Simulation summary

1. tetragonal HfAl (P4/mmm, tetragonal), Nb<sub>Hf</sub> defect, Nb doping level: 12.5%: r²SCAN average DOS within approximately ±0.4 eV of the Fermi level 0.600 states/eV per atom
2. antifluorite Rb<sub>2</sub>S (Fm-3m, cubic), (111)-oriented surface, 4.5 Å thick film: r²SCAN E<sub>vac</sub> − E<sub>CBM</sub> 0.86 eV
3. hcp Co: r²SCAN average DOS within approximately ±0.4 eV of the Fermi level 0.798 states/eV per atom, spin polarisation in the vicinity of the Fermi level -70.39 %, largest on-site spin moment 1.795 Bohr magnetons [measured: ordered moment = 1.72 μB (for Co, 0 K, neutron diffraction)]
4. F2 Lu1 Se2 Y1(11-20) slab (R-3m), 8.1 Å film: GGA-PBE surface energy γ 0.56 J m⁻²